Simulation summary

At the LDA level, Ge3NiPt2TiZr2 (space group Imm2) (remark: doubtful: it includes the strain energy of another functional's geometry) shows a ΔH_mix relative to Ti3Pt2NiGe3 (Imm2) and Zr3Pt2NiGe3 (Imm2) of 14.83 meV/atom.